{"compound": "an isolated pair of neutral C and Kr atoms", "system": "lowest electronic state found, head-on collision, by centre-of-mass energy", "method": "scalar-relativistic PBE0", "remark": "not checked against measurements", "distance of closest approach r0 at E = 1000 eV [Å]": 0.3861, "distance of closest approach r0 at E = 3000 eV [Å]": 0.2378}
{"compound": "zinc-blende SiGe", "space_group": "F-43m", "system": "B on Ge's site next to a vacancy of Si, an ordered alloy, charge +1", "method": "r²SCAN", "remark": "such values missed their lab check; one k-point can split like atoms by about 0.3 eV; the frozen core may make Si's shifts 10 to 20% too large", "Si 2p core-electron binding energy shift ΔCEBE referenced to defect-free bulk (initial-state model, mean of 3 atoms at a distance of 2.6 Å from the defect centre) [eV]": 0.07, "Si 2p core-electron binding energy shift ΔCEBE referenced to defect-free bulk (initial-state model, mean of 6 atoms at a distance of 4.1 Å from the defect centre) [eV]": 0.24}
{"compound": "Si vacancy on Ni-terminated δ-Ni2Si(100)", "system": "ideal surface with the energetically preferred termination", "method": "r²SCAN", "remark": "this method missed its lab check on pure metals' adatoms; its lowest form is Ni vacancy plus Ni on Si's site; a lower path may exist; uses lower magnetic states in which it wasn't relaxed", "barrier height for diffusion across [010] (lowest metastable state on the path taken as zero) [eV]": 2.37}
{"compound": "InGaZnO4", "space_group": "P2/m, monoclinic", "system": "Sn_In–V_Ga complex, Ga and Zn ordered in rows, charge -1, spin 1/2, on the In site with 6 O at a mean 2.19 Å, about C1 symmetry, nucleus: O with 2 Ga at 1.90 to 1.91 Å and 1 Zn at 1.99 Å, 2.59 Å from the atom with the most spin", "method": "HSE", "spin-up minus spin-down p occupation in the atom's PAW sphere [electrons]": 0.031}
{"compound": "gas-phase reaction AsCl2(OMe) → AsCl2 + OMe", "method": "a collision-limit estimate on r2SCAN-D4//PBE0-D3(BJ)", "remark": "not checked against measurements", "common logarithm of an upper bound on the high-pressure-limit rate constant in s⁻¹ at 200 °C": -13.0, "common logarithm of an upper bound on the high-pressure-limit rate constant in s⁻¹ at 300 °C": -7.5, "common logarithm of an upper bound on the high-pressure-limit rate constant in s⁻¹ at 400 °C": -3.6}
{"compound": "Ge,Ti-codoped polar orthorhombic ZrO2 (Pca2₁) with 3.12% Ge and 3.12% Ti on the cation sites", "system": "fully relaxed, single Zr30GeTiO64 SQS", "method": "r2SCAN+rVV10", "remark": "not checked against measurements", "mean high-frequency relative permittivity": 5.08}
{"compound": "amorphous In-Ga-Zn oxide (In:Ga:Zn = 4:2:3)", "system": "O atom (bonded to 3 In; 3.45 Å from the defect) at an O vacancy (charge 0; the missing O was bonded to 2 In, 1 Ga and 1 Zn; nearest metals In at 1.7 Å, Zn at 1.9 Å, In at 2.5 Å, Ga at 2.6 Å and Zn at 3.5 Å)", "method": "r²SCAN", "remark": "such values missed their lab check; a learned potential made the glass; it may ionize in a larger cell", "nuclear quadrupole coupling constant C_Q of ¹⁷O [MHz]": 5.02, "quadrupolar asymmetry parameter ηQ": 0.55}
{"compound": "clean Cu(111) surface", "system": "reaction SiMe(NMe2)3 → SiMe(NMe2)2* + NMe2* (SiMe(NMe2)3 = tris(dimethylamino)(methyl)silane), A = 0.88 nm² per cell", "method": "r2SCAN+rVV10", "remark": "not checked against measurements", "energy of the adsorbed products relative to the separated reactants, with surface annealing [eV]": -0.68}
{"compound": "Ir(111), with a quarter layer of O in fcc hollows (2×2)", "system": "Cl atom (bonded to Mo, and to Ir of the surface; one of 2 alike) of intact adsorbed MoO2Cl2, coverage 0.98 per nm²", "method": "r2SCAN ΔSCF on r2SCAN+rVV10 geometries", "remark": "not checked against measurements; a bond of the surface opens", "Cl 2p3/2 CLS vs. Mo-bonded Cl in gas-phase MoO2Cl2 (WF of the adsorbate-free surface added) [eV]": -2.53, "initial-state part of BE(Cl 2p3/2) + Φ(adsorbate-free surface) − BE(2p3/2 of Mo-bonded Cl in MoO2Cl2 gas) [eV]": 0.13, "screening term in ΔEB(Cl 2p3/2) relative to Mo-bound Cl in MoO2Cl2(g), with the adsorbate-free work function φ added to the Fermi-referenced EB [eV]": -2.66}
{"compound": "the gas-phase dissociation MoCl(NCMe)⁺ → Mo(NCMe)⁺ (rearranged) + Cl", "system": "NCMe: acetonitrile", "method": "ωB97M-V//ωB97X-D3(BJ)", "remark": "not checked against measurements", "dissociation energy D_0 [eV]": 3.32}
{"compound": "reaction Al(CH3)* + H* → Al* + CH4* on Al-terminated θ-CuAl2(001)", "method": "harmonic transition-state theory on rev-vdW-DF2", "remark": "this method missed its lab check on barriers; a lower minimum lies just before the saddle", "lg(kf/s⁻¹) at 200 °C, site-normalised, unit coverages": -3.0, "lg(kf/s⁻¹) at 300 °C, site-normalised, unit coverages": -0.4, "lg(kf/s⁻¹) at 400 °C, site-normalised, unit coverages": 1.5}
{"compound": "reaction Ru(cymene)(chd)* + O* → Ru(cymene)* + cyclo[CH(O)CH2CH2CHCHCH]* on Ru(10-15)", "system": "chd: 1,3-cyclohexadiene, cymene: p-cymene", "method": "harmonic transition-state theory on r2SCAN+rVV10//rev-vdW-DF2", "remark": "the same calculation in rev-vdW-DF2 missed its lab check on barriers; the barrier may be far too high, as the path may not begin at the reactant's lowest pose", "lg(kf/s⁻¹) at 200 °C, site-normalised, unit coverages": -19.8, "lg(kf/s⁻¹) at 300 °C, site-normalised, unit coverages": -14.0, "lg(kf/s⁻¹) at 400 °C, site-normalised, unit coverages": -9.9, "log10 of the reverse rate coefficient in s⁻¹ per surface site at 300 °C, for unit coverages of the reacting species": -8.2}